First-principles data

formula, system, theory, remark, "E_ads per F atom vs. gas-phase HF − ½ H2, negative when exothermic [eV]"
layer of F adatoms on Al/Rh-terminated RhAl(110), 10.6 F atoms/nm², r²SCAN+rVV10 on rescaled rev-vdW-DF2 geometries, "the same calculation in rev-vdW-DF2 missed its lab check on pure metals; the layer reconstructs the surface, and other reconstructions may be lower; metastable, as a structure with another adatom moved lies lower", -1.01
F-covered Cu(100) surface, 5.1 F atoms/nm², BEEF-vdW on rescaled rev-vdW-DF2 geometries, the same calculation in rev-vdW-DF2 missed its lab check on pure metals, -0.33